compound, space group, case, functional, remark, ΔEf [eV]
MgCdZn6O8, P3m1, "neutral Mg-on-Zn antisite (site 1 of 2), 32-atom cell, from the pure elements", MACE-MPA-0 (machine-learned potential), -, -2.4
LaY3Pd12, P4/mmm, "neutral Pd vacancy (site 3 of 5), 32-atom cell, from the pure elements", mBEEF, doubtful: it includes the strain energy of another functional's geometry, 1.6
BCeNi₄, "P6/mmm, #191", "neutral Ni vacancy (V_Ni) (6-fold site), 36-atom supercell, elemental reference states", MACE-MPA-0 (machine-learned potential), -, 1.2
Al₂GaIn₃Sb₆, "P2, #3", "neutral Sb vacancy (V_Sb) (next to 1 Al, 1 Ga and 2 In), 24-atom supercell, elemental reference states", r2SCAN+D4, -, 2.8
CaCuSb, "P6₃/mmc, #194", "neutral Sb vacancy (V_Sb), 24-atom supercell, elemental reference states", DFT-PBEsol, -, 3.4
Ga₄N₃P, "Pmn2₁, #31", "neutral Ga vacancy (V_Ga) (site 3 of 3), 32-atom supercell, elemental reference states", PET-OMat-S (machine-learned potential), -, 5.4
Hf₄SSe₉Zr, "P3m1, #156", "neutral interstitial H atom (Hᵢ), 45-atom supercell, elemental reference states", HSE06+D3(BJ), doubtful: it includes the strain energy of another functional's geometry, 1.2
LaO₉Ta₃, "Pnma, #62", "neutral Ta-on-La antisite (Ta_La), 52-atom supercell, elemental reference states", optB88-vdW, doubtful: it includes the strain energy of another functional's geometry, 6.4
N₂PbTi₄Zn, "P-6m2, #187", "neutral N vacancy (V_N), 32-atom supercell, elemental reference states", optB88-vdW, doubtful: it includes the strain energy of another functional's geometry, 4.8
C₂InSZr₄, "P-6m2, #187", "neutral C vacancy (V_C), 32-atom supercell, elemental reference states", DFT-PBEsol, -, 3.2
Mn₃Pt₅, "P2/m, #10", "neutral Mn vacancy (V_Mn) (next to 2 Mn and 10 Pt), in the manganese-rich limit, using a cell of 32 atoms", DFT-PBEsol, -, 2.0
In₄Rh, "P2/m, #10", "neutral In-on-Rh antisite (In_Rh), in the indium-rich limit, using a cell of 30 atoms", r2SCAN+SOC, doubtful: it includes the strain energy of another functional's geometry, 0.5